Calculated properties

[PBEsol] monoclinic IrPt2NiSi4 (No. 6), (100) in-plane biaxial strain of +3%, no out-of-plane cell relaxation: electronic DOS in a window of about ±0.2 eV centered on the Fermi energy = 0.291 states/eV per atom, energy difference ΔE with respect to the unstrained lattice = 32.76 meV atom⁻¹, average of the two in-plane principal stresses (tension taken as positive) = 11.56 GPa